1. V$_3$P (space group Pm$\bar{3}$n), neutral oxygen at an interstitial site, 32-site supercell, μ_V at the V-rich limit: LDA (remark: doubtful: it includes the strain energy of another functional's geometry) defect formation energy -1.21 eV
2. LaRuIn (space group P-62m), (10-10) surface, 12.9 Å film: GGA-PBEsol work function 2.93 eV
3. SiO$_2$ (silica) (space group P6$_3$22), antimony on the silicon site, 1 out of 12: HSEsol theoretical widest gap near the Fermi level 3.074 eV, theoretical gap between filled and empty levels 1.743 eV, net spin moment of the cell 1 μB, largest spin moment on one atom 0.385 μB; vs lab value: undoped SiO2 (phase not stated): band gap = 9.0 eV (300 K)
4. LaSnBi$_2$ (space group P4/mmm), neutral bismuth self-interstitial, relative to the pure elements, supercell of 32 atoms: optPBE-vdW (remark: doubtful: it includes the strain energy of another functional's geometry) defect formation energy 2.15 eV